Computed values

At the Boltzmann equation in the hybrid HSE06 level, Ca₃AlAs₃ (Pnma) (temperature: 300) shows a mean lattice thermal conductivity at 300 K by the Boltzmann equation in HSE06 of 2.20 W/(m K), a lattice thermal conductivity in its worst direction at 300 K by the Boltzmann equation in HSE06 of 1.45 W/(m K), a ratio of the best direction's lattice thermal conductivity to the worst's at 300 K by the Boltzmann equation in HSE06 of 2.40, a mean width of the phonons, as a share of their frequency, at 300 K by the Boltzmann equation in HSE06 of 1.41 % and a share of the lattice thermal conductivity that is tunnelling between modes at 300 K by the Boltzmann equation in HSE06 of 10.47 %.

At the Boltzmann equation in the hybrid HSE06 level, MgHg2CdTe4 (I-42m) (temperature: 300) shows a mean lattice thermal conductivity at 300 K by the Boltzmann equation in HSE06 of 1.26 W/(m K), a lattice thermal conductivity in its worst direction at 300 K by the Boltzmann equation in HSE06 of 1.05 W/(m K), a ratio of the best direction's lattice thermal conductivity to the worst's at 300 K by the Boltzmann equation in HSE06 of 1.30, a mean width of the phonons, as a share of their frequency, at 300 K by the Boltzmann equation in HSE06 of 3.80 % and a share of the lattice thermal conductivity that is tunnelling between modes at 300 K by the Boltzmann equation in HSE06 of 6.00 %.

According to Boltzmann equation in the hybrid HSE06, MgCrO₄ (Cmcm) (temperature: 300) has a mean lattice thermal conductivity at 300 K by the Boltzmann equation in HSE06 of 7.69 W/(m K), a lattice thermal conductivity in its worst direction at 300 K by the Boltzmann equation in HSE06 of 5.57 W/(m K), a ratio of the best direction's lattice thermal conductivity to the worst's at 300 K by the Boltzmann equation in HSE06 of 1.95, a mean width of the phonons, as a share of their frequency, at 300 K by the Boltzmann equation in HSE06 of 1.86 % and a share of the lattice thermal conductivity that is tunnelling between modes at 300 K by the Boltzmann equation in HSE06 of 4.32 %.

At the Boltzmann equation in the hybrid HSE06 level, PrZnSbO (P4/nmm) (temperature: 300) shows a mean lattice thermal conductivity at 300 K by the Boltzmann equation in HSE06 of 3.43 W/(m K), a lattice thermal conductivity in its worst direction at 300 K by the Boltzmann equation in HSE06 of 1.87 W/(m K), a ratio of the best direction's lattice thermal conductivity to the worst's at 300 K by the Boltzmann equation in HSE06 of 2.24, a mean width of the phonons, as a share of their frequency, at 300 K by the Boltzmann equation in HSE06 of 2.50 % and a share of the lattice thermal conductivity that is tunnelling between modes at 300 K by the Boltzmann equation in HSE06 of 4.00 %.

According to Boltzmann equation in the hybrid HSE06, BeAl₂SiN₄ (Pc) (temperature: 300, grain: 20) has a mean lattice thermal conductivity at 300 K by the Boltzmann equation in HSE06 of 116.73 W/(m K), a lattice thermal conductivity in its worst direction at 300 K by the Boltzmann equation in HSE06 of 104.01 W/(m K), a ratio of the best direction's lattice thermal conductivity to the worst's at 300 K by the Boltzmann equation in HSE06 of 1.20, a mean width of the phonons, as a share of their frequency, at 300 K by the Boltzmann equation in HSE06 of 0.22 %, a share of the lattice thermal conductivity that is tunnelling between modes at 300 K by the Boltzmann equation in HSE06 of 0.16 % and a mean lattice thermal conductivity in HSE06 at 300 K in grains of 20 nm of 16.4 W/(m K).

According to Boltzmann equation in the hybrid HSE06+D3, AlS (R3m) (temperature: 300) (remark: relaxed again to a volume 8% smaller than its try's) has a mean lattice thermal conductivity at 300 K by the Boltzmann equation in HSE06 of 39.07 W/(m K), a lattice thermal conductivity in its worst direction at 300 K by the Boltzmann equation in HSE06 of 4.29 W/(m K), a ratio of the best direction's lattice thermal conductivity to the worst's at 300 K by the Boltzmann equation in HSE06 of 13.15, a mean width of the phonons, as a share of their frequency, at 300 K by the Boltzmann equation in HSE06 of 0.55 % and a share of the lattice thermal conductivity that is tunnelling between modes at 300 K by the Boltzmann equation in HSE06 of 0.11 %.

According to Boltzmann equation in the hybrid HSE06, Ti₂VO₄ (Fdd2) (temperature: 300) (remark: without scattering by spins) has a mean lattice thermal conductivity at 300 K by the Boltzmann equation in HSE06 of 9.91 W/(m K), a lattice thermal conductivity in its worst direction at 300 K by the Boltzmann equation in HSE06 of 7.83 W/(m K) and a ratio of the best direction's lattice thermal conductivity to the worst's at 300 K by the Boltzmann equation in HSE06 of 1.61.

At the Boltzmann equation in the hybrid HSE06 level, Mg₂TeSe (R3m) (temperature: 300) shows a mean lattice thermal conductivity at 300 K by the Boltzmann equation in HSE06 of 12.61 W/(m K), a lattice thermal conductivity in its worst direction at 300 K by the Boltzmann equation in HSE06 of 10.82 W/(m K), a ratio of the best direction's lattice thermal conductivity to the worst's at 300 K by the Boltzmann equation in HSE06 of 1.25, a mean width of the phonons, as a share of their frequency, at 300 K by the Boltzmann equation in HSE06 of 0.87 % and a share of the lattice thermal conductivity that is tunnelling between modes at 300 K by the Boltzmann equation in HSE06 of 0.52 %.

At the Boltzmann equation in the hybrid HSE06+D3 level, Sn₃Se₄ (R-3m) (temperature: 300) (remark: without scattering by electrons; metallic, and in good metals electrons carry most of the heat; the lattice part leaves out scattering by electrons, so may be too high) shows a mean lattice thermal conductivity at 300 K by the Boltzmann equation in HSE06 of 1.97 W/(m K), a lattice thermal conductivity in its worst direction at 300 K by the Boltzmann equation in HSE06 of 0.56 W/(m K) and a ratio of the best direction's lattice thermal conductivity to the worst's at 300 K by the Boltzmann equation in HSE06 of 4.82.

According to Boltzmann equation in the hybrid HSE06, Nb₃Sb₂Te₅ (I-43m) (temperature: 300) has a mean lattice thermal conductivity at 300 K by the Boltzmann equation in HSE06 of 11.71 W/(m K), a lattice thermal conductivity in its worst direction at 300 K by the Boltzmann equation in HSE06 of 11.71 W/(m K), a ratio of the best direction's lattice thermal conductivity to the worst's at 300 K by the Boltzmann equation in HSE06 of 1.00, a mean width of the phonons, as a share of their frequency, at 300 K by the Boltzmann equation in HSE06 of 0.40 % and a share of the lattice thermal conductivity that is tunnelling between modes at 300 K by the Boltzmann equation in HSE06 of 2.00 %.

According to Boltzmann equation in the hybrid HSE06, Zn₂SeS (P3m1) (temperature: 300) has a mean lattice thermal conductivity at 300 K by the Boltzmann equation in HSE06 of 16.82 W/(m K), a lattice thermal conductivity in its worst direction at 300 K by the Boltzmann equation in HSE06 of 16.56 W/(m K), a ratio of the best direction's lattice thermal conductivity to the worst's at 300 K by the Boltzmann equation in HSE06 of 1.02, a mean width of the phonons, as a share of their frequency, at 300 K by the Boltzmann equation in HSE06 of 1.63 % and a share of the lattice thermal conductivity that is tunnelling between modes at 300 K by the Boltzmann equation in HSE06 of 0.42 %.

Experimentally, La2O2S (P-3m1) has a thermal conductivity of 0.05 W/(cm K) (hexagonal, single crystal). At the Boltzmann equation in the hybrid HSE06 level, hexagonal La2O2S (P-3m1) (temperature: 300) shows a mean lattice thermal conductivity at 300 K by the Boltzmann equation in HSE06 of 10.17 W/(m K), a lattice thermal conductivity in its worst direction at 300 K by the Boltzmann equation in HSE06 of 7.94 W/(m K), a ratio of the best direction's lattice thermal conductivity to the worst's at 300 K by the Boltzmann equation in HSE06 of 1.42, a mean width of the phonons, as a share of their frequency, at 300 K by the Boltzmann equation in HSE06 of 1.76 % and a share of the lattice thermal conductivity that is tunnelling between modes at 300 K by the Boltzmann equation in HSE06 of 1.34 %.

According to Boltzmann equation in the hybrid HSE06, ZnAlON (P3m1) (temperature: 300) has a mean lattice thermal conductivity at 300 K by the Boltzmann equation in HSE06 of 59.72 W/(m K), a lattice thermal conductivity in its worst direction at 300 K by the Boltzmann equation in HSE06 of 47.21 W/(m K), a ratio of the best direction's lattice thermal conductivity to the worst's at 300 K by the Boltzmann equation in HSE06 of 1.40, a mean width of the phonons, as a share of their frequency, at 300 K by the Boltzmann equation in HSE06 of 0.54 % and a share of the lattice thermal conductivity that is tunnelling between modes at 300 K by the Boltzmann equation in HSE06 of 0.11 %.

At the Boltzmann equation in the hybrid HSE06 level, B3 BeTe (temperature: 300) shows a mean lattice thermal conductivity at 300 K by the Boltzmann equation in HSE06 of 87.10 W/(m K), a lattice thermal conductivity in its worst direction at 300 K by the Boltzmann equation in HSE06 of 87.10 W/(m K), a ratio of the best direction's lattice thermal conductivity to the worst's at 300 K by the Boltzmann equation in HSE06 of 1.00, a mean width of the phonons, as a share of their frequency, at 300 K by the Boltzmann equation in HSE06 of 0.18 % and a share of the lattice thermal conductivity that is tunnelling between modes at 300 K by the Boltzmann equation in HSE06 of 0.24 %.

According to Boltzmann equation in the hybrid HSE06, ZnBeSi₂N₄ (Pc) (temperature: 300, grain: 20) has a mean lattice thermal conductivity at 300 K by the Boltzmann equation in HSE06 of 37.14 W/(m K), a lattice thermal conductivity in its worst direction at 300 K by the Boltzmann equation in HSE06 of 32.82 W/(m K), a ratio of the best direction's lattice thermal conductivity to the worst's at 300 K by the Boltzmann equation in HSE06 of 1.27, a mean width of the phonons, as a share of their frequency, at 300 K by the Boltzmann equation in HSE06 of 0.44 %, a share of the lattice thermal conductivity that is tunnelling between modes at 300 K by the Boltzmann equation in HSE06 of 0.55 % and a mean lattice thermal conductivity in HSE06 at 300 K in grains of 20 nm of 6.33 W/(m K).

According to Boltzmann equation in the hybrid HSE06, Ba₂AgCoN₂ (Pmmm) (temperature: 300) (remark: without scattering by spins) has a mean lattice thermal conductivity at 300 K by the Boltzmann equation in HSE06 of 7.30 W/(m K), a lattice thermal conductivity in its worst direction at 300 K by the Boltzmann equation in HSE06 of 2.58 W/(m K) and a ratio of the best direction's lattice thermal conductivity to the worst's at 300 K by the Boltzmann equation in HSE06 of 5.16.

Experimentally, YVO4 (I41/amd) has a thermal conductivity of 7 W/(m K) (single crystal, along a, undoped, approximate literature average). At the Boltzmann equation in the hybrid HSE06 level, zircon-type YVO₄ (temperature: 300) shows a mean lattice thermal conductivity at 300 K by the Boltzmann equation in HSE06 of 8.93 W/(m K), a lattice thermal conductivity in its worst direction at 300 K by the Boltzmann equation in HSE06 of 7.70 W/(m K), a ratio of the best direction's lattice thermal conductivity to the worst's at 300 K by the Boltzmann equation in HSE06 of 1.48, a mean width of the phonons, as a share of their frequency, at 300 K by the Boltzmann equation in HSE06 of 1.90 % and a share of the lattice thermal conductivity that is tunnelling between modes at 300 K by the Boltzmann equation in HSE06 of 5.00 %.

At the Boltzmann equation in the hybrid HSE06 level, Ag₂SnTe₂Se (Cmc2₁) (temperature: 300) shows a mean lattice thermal conductivity at 300 K by the Boltzmann equation in HSE06 of 0.78 W/(m K), a lattice thermal conductivity in its worst direction at 300 K by the Boltzmann equation in HSE06 of 0.74 W/(m K), a ratio of the best direction's lattice thermal conductivity to the worst's at 300 K by the Boltzmann equation in HSE06 of 1.13, a mean width of the phonons, as a share of their frequency, at 300 K by the Boltzmann equation in HSE06 of 7.17 % and a share of the lattice thermal conductivity that is tunnelling between modes at 300 K by the Boltzmann equation in HSE06 of 10.77 %.

At the Boltzmann equation in the hybrid HSE06 level, MgHg₄Te₅ (I-4m2) (temperature: 300) (remark: k-mesh untested) shows a mean lattice thermal conductivity at 300 K by the Boltzmann equation in HSE06 of 1.05 W/(m K), a lattice thermal conductivity in its worst direction at 300 K by the Boltzmann equation in HSE06 of 0.87 W/(m K) and a ratio of the best direction's lattice thermal conductivity to the worst's at 300 K by the Boltzmann equation in HSE06 of 1.31.

At the Boltzmann equation in the hybrid HSE06 level, Li₂SiO₃ (Cmc2₁) (temperature: 300) shows a mean lattice thermal conductivity at 300 K by the Boltzmann equation in HSE06 of 11.55 W/(m K), a lattice thermal conductivity in its worst direction at 300 K by the Boltzmann equation in HSE06 of 9.64 W/(m K), a ratio of the best direction's lattice thermal conductivity to the worst's at 300 K by the Boltzmann equation in HSE06 of 1.46, a mean width of the phonons, as a share of their frequency, at 300 K by the Boltzmann equation in HSE06 of 1.54 % and a share of the lattice thermal conductivity that is tunnelling between modes at 300 K by the Boltzmann equation in HSE06 of 4.22 %.

At the Boltzmann equation in the hybrid HSE06 level, Cu2CdSnTe2S2 (C2) (temperature: 300) shows a mean lattice thermal conductivity at 300 K by the Boltzmann equation in HSE06 of 3.94 W/(m K), a lattice thermal conductivity in HSE06 at 300 K in the worst direction of 3.65 W/(m K), a ratio of the lattice thermal conductivity in HSE06 at 300 K in the best direction to that in the worst of 1.12, a mean width of the phonons, as a share of their frequency, in HSE06 at 300 K of 2.5 % and a share of the lattice thermal conductivity that is tunnelling between modes at 300 K by the Boltzmann equation in HSE06 of 1.95 %.

According to Boltzmann equation in the hybrid HSE06, Ba₄PdO₆ (R-3c) (temperature: 300) has a mean lattice thermal conductivity at 300 K by the Boltzmann equation in HSE06 of 2.68 W/(m K), a lattice thermal conductivity in its worst direction at 300 K by the Boltzmann equation in HSE06 of 2.48 W/(m K), a ratio of the best direction's lattice thermal conductivity to the worst's at 300 K by the Boltzmann equation in HSE06 of 1.24, a mean width of the phonons, as a share of their frequency, at 300 K by the Boltzmann equation in HSE06 of 2.41 % and a share of the lattice thermal conductivity that is tunnelling between modes at 300 K by the Boltzmann equation in HSE06 of 12.42 %.

According to Boltzmann equation in the hybrid HSE06, LaSc3Te6 (P21/m) (temperature: 300) has a mean lattice thermal conductivity at 300 K by the Boltzmann equation in HSE06 of 1.74 W/(m K), a lattice thermal conductivity in its worst direction at 300 K by the Boltzmann equation in HSE06 of 1.09 W/(m K), a ratio of the best direction's lattice thermal conductivity to the worst's at 300 K by the Boltzmann equation in HSE06 of 2.30, a mean width of the phonons, as a share of their frequency, at 300 K by the Boltzmann equation in HSE06 of 1.89 % and a share of the lattice thermal conductivity that is tunnelling between modes at 300 K by the Boltzmann equation in HSE06 of 11.44 %.

According to Boltzmann equation in the hybrid HSE06, Li₅Ni₃Ti₂O₁₀ (P-1) (temperature: 300) (remark: without scattering by spins) has a mean lattice thermal conductivity at 300 K by the Boltzmann equation in HSE06 of 5.34 W/(m K), a lattice thermal conductivity in its worst direction at 300 K by the Boltzmann equation in HSE06 of 4.72 W/(m K) and a ratio of the best direction's lattice thermal conductivity to the worst's at 300 K by the Boltzmann equation in HSE06 of 1.23.

At the Boltzmann equation in the hybrid HSE06 level, chalcopyrite CdSiAs₂ (I-42d) (temperature: 300) shows a mean lattice thermal conductivity at 300 K by the Boltzmann equation in HSE06 of 8.45 W/(m K), a lattice thermal conductivity in its worst direction at 300 K by the Boltzmann equation in HSE06 of 7.93 W/(m K), a ratio of the best direction's lattice thermal conductivity to the worst's at 300 K by the Boltzmann equation in HSE06 of 1.10, a mean width of the phonons, as a share of their frequency, at 300 K by the Boltzmann equation in HSE06 of 0.90 % and a share of the lattice thermal conductivity that is tunnelling between modes at 300 K by the Boltzmann equation in HSE06 of 1.00 %.

At the Boltzmann equation in the hybrid HSE06 level, YCr(BO₃)₂ (R-3) (temperature: 300) (remark: without scattering by spins) shows a mean lattice thermal conductivity at 300 K by the Boltzmann equation in HSE06 of 12.96 W/(m K), a lattice thermal conductivity in its worst direction at 300 K by the Boltzmann equation in HSE06 of 11.37 W/(m K) and a ratio of the best direction's lattice thermal conductivity to the worst's at 300 K by the Boltzmann equation in HSE06 of 1.21.

At the Boltzmann equation in the hybrid HSE06 level, BaSrO₂ (R-3m) (temperature: 300) shows a mean lattice thermal conductivity at 300 K by the Boltzmann equation in HSE06 of 3.64 W/(m K), a lattice thermal conductivity in its worst direction at 300 K by the Boltzmann equation in HSE06 of 3.60 W/(m K), a ratio of the best direction's lattice thermal conductivity to the worst's at 300 K by the Boltzmann equation in HSE06 of 1.02, a mean width of the phonons, as a share of their frequency, at 300 K by the Boltzmann equation in HSE06 of 5.15 % and a share of the lattice thermal conductivity that is tunnelling between modes at 300 K by the Boltzmann equation in HSE06 of 6.64 %.

At the Boltzmann equation in the hybrid HSE06 level, rosiaite-type CaSb₂O₆ (temperature: 300) shows a mean lattice thermal conductivity at 300 K by the Boltzmann equation in HSE06 of 13.10 W/(m K), a lattice thermal conductivity in its worst direction at 300 K by the Boltzmann equation in HSE06 of 5.53 W/(m K), a ratio of the best direction's lattice thermal conductivity to the worst's at 300 K by the Boltzmann equation in HSE06 of 3.06, a mean width of the phonons, as a share of their frequency, at 300 K by the Boltzmann equation in HSE06 of 0.84 % and a share of the lattice thermal conductivity that is tunnelling between modes at 300 K by the Boltzmann equation in HSE06 of 1.58 %.

At the Boltzmann equation in the hybrid HSE06 level, LuMoO₄ (C2/c) (temperature: 300) (remark: without scattering by spins) shows a mean lattice thermal conductivity at 300 K by the Boltzmann equation in HSE06 of 5.38 W/(m K), a lattice thermal conductivity in its worst direction at 300 K by the Boltzmann equation in HSE06 of 4.37 W/(m K) and a ratio of the best direction's lattice thermal conductivity to the worst's at 300 K by the Boltzmann equation in HSE06 of 1.39.

At the Boltzmann equation in the hybrid HSE06 level, ZnAl2GeN4 (I-42m) (temperature: 300) shows a mean lattice thermal conductivity at 300 K by the Boltzmann equation in HSE06 of 80.77 W/(m K), a lattice thermal conductivity in its worst direction at 300 K by the Boltzmann equation in HSE06 of 75.38 W/(m K), a ratio of the best direction's lattice thermal conductivity to the worst's at 300 K by the Boltzmann equation in HSE06 of 1.11, a mean width of the phonons, as a share of their frequency, at 300 K by the Boltzmann equation in HSE06 of 0.43 % and a share of the lattice thermal conductivity that is tunnelling between modes at 300 K by the Boltzmann equation in HSE06 of 0.20 %.

At the Boltzmann equation in the hybrid HSE06 level, CuBe₂GaS₄ (I-42m) (temperature: 300) shows a mean lattice thermal conductivity at 300 K by the Boltzmann equation in HSE06 of 19.49 W/(m K), a lattice thermal conductivity in its worst direction at 300 K by the Boltzmann equation in HSE06 of 17.08 W/(m K), a ratio of the best direction's lattice thermal conductivity to the worst's at 300 K by the Boltzmann equation in HSE06 of 1.21, a mean width of the phonons, as a share of their frequency, at 300 K by the Boltzmann equation in HSE06 of 0.77 % and a share of the lattice thermal conductivity that is tunnelling between modes at 300 K by the Boltzmann equation in HSE06 of 0.67 %.

According to Boltzmann equation in the hybrid HSE06, olivine-type Mg₂SiSe₄ (temperature: 300) has a mean lattice thermal conductivity at 300 K by the Boltzmann equation in HSE06 of 2.65 W/(m K), a lattice thermal conductivity in its worst direction at 300 K by the Boltzmann equation in HSE06 of 1.83 W/(m K), a ratio of the best direction's lattice thermal conductivity to the worst's at 300 K by the Boltzmann equation in HSE06 of 2.05, a mean width of the phonons, as a share of their frequency, at 300 K by the Boltzmann equation in HSE06 of 2.26 % and a share of the lattice thermal conductivity that is tunnelling between modes at 300 K by the Boltzmann equation in HSE06 of 9.10 %.